{"formula": "ordered SrAs1.5P1.5", "sg": "Cm", "xc": "LAK", "volume [A^3/atom]": 25.0}
{"formula": "Te2As2Se", "sg": "R-3m", "case": "sheet, 3 layers", "xc": "PBEsol+D3(BJ)", "computed band-gap energy [eV]": 0.51, "observed": "bulk Te2As2Se (amorphous): optical gap = 0.89 eV (optical absorption edge)"}